Calculated properties

Task: estimate the HSE06 result for a neutral Ga vacancy defect (Vac_Ga) (13-fold site) in Ga4Pd2RhBa in R-3m, #166 (supercell size: 32 atoms, reference: pure elements) (remark: doubtful: it includes the strain energy of another functional's geometry).
Answer: formation energy 1.62 eV

Q: What does vdW-DF give for a neutral Se-on-Te antisite in TiPtSe3Te in P3m1 (24-atom cell, from the pure elements) (remark: doubtful: it includes the strain energy of another functional's geometry)?
A: The formation energy is -0.49 eV.

Task: estimate the PBEsol result for a neutral Cr-on-Nb antisite in NbCr in Pm-3m (32-atom cell, Cr-rich).
Answer: formation energy 0.51 eV

Q: What does HSE06 give for a neutral Al-on-Cu antisite (next to 3 Ag and 9 Cu) in Ag3Cu2Al3 in P3m1 (32-atom cell, from the pure elements) (remark: doubtful: it includes the strain energy of another functional's geometry)?
A: The formation energy is -0.68 eV.

Task: estimate the r2SCAN+D3(BJ)-ATM result for a neutral Y vacancy defect (Vac_Y) in AlLuY2O6 in R-3, #148 (supercell size: 30 atoms, reference: pure elements).
Answer: formation energy 12.95 eV

Q: What does HSE06 give for a neutral Se interstitial (Se_i) in AgYSrSe3 in C2/m, #12 (supercell size: 36 atoms, reference: pure elements)?
A: The formation energy is 0.62 eV.

Q: What does PBEsol give for a neutral Mn vacancy in Cs3MnH5 in I4/mcm (36-atom cell, from the pure elements)?
A: The formation energy is 3.38 eV.

Task: estimate the PBEsol result for a neutral S vacancy defect (Vac_S) (site 2 of 4) in AgRb2PS4 in P-1, #2 (supercell size: 32 atoms, reference: pure elements).
Answer: formation energy 1.56 eV

Task: estimate the SevenNet-l3i5 (machine-learned potential) result for a neutral Ti vacancy in Ti2CrRh in P4/mmm (32-atom cell, from the pure elements).
Answer: formation energy 2.81 eV

Task: estimate the MACE-MPA-0 (machine-learned potential) result for a neutral Te-on-Pt antisite defect (Te_Pt) (next to 3 S and 3 Se) in Pt3S2Se2Te2 in P3m1, #156 (supercell size: 36 atoms, reference: pure elements) (remark: doubtful: it includes the strain energy of another functional's geometry).
Answer: formation energy 1.85 eV

Q: What does PBEsol give for a neutral Zn-on-Si antisite defect (Zn_Si) in ZnCu2SiSe3Te in Cm, #8 (supercell size: 32 atoms, reference: pure elements)?
A: The formation energy is -0.03 eV.

Q: What does HSE06 give for a neutral C vacancy (next to 2 Ta and 4 Ti) in TaTi4C5 in I4/m (30-atom cell, from the pure elements) (remark: doubtful: it includes the strain energy of another functional's geometry)?
A: The formation energy is 0.87 eV.

Q: What does PBEsol give for a neutral Ir vacancy defect (Vac_Ir) (next to 11 Ir and 1 Mn) in Ir8Mn in I4/mmm, #139 (27-atom supercell, Mn-rich conditions) (remark: doubtful)?
A: The formation energy is 2.52 eV.

Task: estimate the r2SCAN result for a neutral Zr vacancy (site 4 of 5) in ScZr12Al3 in P4/mmm (32-atom cell, from the pure elements).
Answer: formation energy 2.28 eV

Task: estimate the PBEsol result for a neutral S vacancy defect (Vac_S) (next to 1 Al, 1 Cu and 2 Ti) in TiAlCuS4 in Imma, #74 (supercell size: 28 atoms, reference: pure elements).
Answer: formation energy 2.74 eV

Task: estimate the r2SCAN result for neutral Cu at an interstitial site (Cu_i) in Zn4SSe3 in P3m1, #156 (supercell size: 32 atoms, reference: pure elements).
Answer: formation energy 2.87 eV

Task: estimate the r2SCAN+rVV10 result for a neutral W-on-Ta antisite defect (W_Ta) (site 1 of 3) in W3Ta5 in P4/mmm, #123 (32-atom supercell, Ta-rich conditions).
Answer: formation energy 0.26 eV

Q: What does PBEsol give for a neutral Cl vacancy defect (Vac_Cl) (4-fold site) in KGeCl3 in P-1, #2 (supercell size: 30 atoms, reference: pure elements)?
A: The formation energy is 2.67 eV.

Q: What does PBEsol give for a neutral Pt vacancy defect (Vac_Pt) (next to 12 Pt) in Pt4Co in I4/mmm, #139 (25-atom supercell, Co-rich conditions)?
A: The formation energy is 0.98 eV.

Task: estimate the r2SCAN result for a neutral Ti vacancy defect (Vac_Ti) (site 1 of 2) in NbTiC in R3m, #160 (supercell size: 24 atoms, reference: pure elements).
Answer: formation energy 4.18 eV

Q: What does PET-OMat-S (machine-learned potential) give for a neutral Co vacancy in HfCoAl5 in P4/mmm (28-atom cell, from the pure elements)?
A: The formation energy is 2.26 eV.

Q: What does HSE06 give for a neutral C vacancy defect (Va_C) (site 1 of 3) in VHf4C5 in R-3m, #166 (supercell size: 30 atoms, reference: pure elements) (remark: doubtful: it includes the strain energy of another functional's geometry)?
A: The formation energy is 0.89 eV.

Q: What does r2SCAN+SOC give for a neutral W vacancy defect (Vac_W) (site 1 of 2) in W3TiN4 in Imm2, #44 (supercell size: 32 atoms, reference: pure elements) (remark: doubtful: it includes the strain energy of another functional's geometry)?
A: The formation energy is -0.98 eV.

Task: estimate the PBEsol result for a neutral Fe vacancy defect (Vac_Fe) in tetragonal Heusler SnRh2Fe (supercell size: 32 atoms, reference: pure elements).
Answer: formation energy 0.50 eV